Computed values

crystal; space group; case; method; RMS displacement of Zn along one axis at 298 K (r2SCAN) [angstrom]
YbZnSn; P63mc; element: Zn; r2SCAN, harmonic; 0.109
cubic Ir2ZnAl; Fm-3m; element: Zn; r2SCAN, harmonic; 0.064